DFT results

Q: What does HSE06 on r2SCAN geometries give for an O atom (bonded to 2 In and 2 Zn; 2.90 Å from the defect) at an O vacancy holding one H (charge +1; as H on metal; the missing O was bonded to 2 In, 1 Ga and 1 Zn; nearest metals Ga at 2.0 Å, In at 2.3 Å, Zn at 2.3 Å, In at 2.4 Å and Zn at 3.3 Å) in amorphous InGaZnO4 (remark: such values missed their lab check; a learned potential made the glass)?
A: The ¹⁷O quadrupolar coupling constant C_Q is 2.44 MHz.

Q: What does LAK on r2SCAN geometries give for an O atom (bonded to 3 In; 2.62 Å from the defect) at interstitial H (charge -1; as H on metal; nearest metals In at 1.8 Å, In at 1.9 Å, Ga at 2.7 Å, Ga at 3.2 Å and In at 3.4 Å) in amorphous mixed oxide of indium, gallium and zinc in the atomic proportions 2:2:1 (remark: such values missed their lab check; a learned potential made the glass; usually not the lowest form at this charge)?
A: The ¹⁷O quadrupolar coupling constant C_Q is 4.75 MHz.

Q: What does DFT (r2SCAN) give for an O atom (bonded to 1 In and 3 Zn at 1.91 to 2.28 Å) in amorphous mixed oxide of indium, gallium and zinc in the atomic proportions 3:1:2 (defect-free, quenched sample 2) (remark: such values missed their lab check; a learned potential made the glass; the sign means little, as η is near 1)?
A: The ¹⁷O quadrupolar coupling constant C_Q is -2.19 MHz and the asymmetry parameter η of the electric field gradient tensor is 0.97.

Q: What does DFT (r2SCAN) give for an O atom (bonded to 3 In; 3.00 Å from the defect) (the lower in coupling of 2 such) at an O vacancy (charge 0; the missing O was bonded to 3 In and 1 Zn; nearest metals Zn at 1.6 Å, In at 2.0 Å, In at 2.2 Å, In at 2.4 Å and In at 3.6 Å) in amorphous mixed oxide of indium, gallium and zinc in the atomic proportions 5:1:3 (remark: such values missed their lab check; a learned potential made the glass; it may ionize in a larger cell)?
A: The ¹⁷O quadrupolar coupling constant C_Q is 4.06 MHz and the asymmetry parameter η of the electric field gradient tensor is 0.69.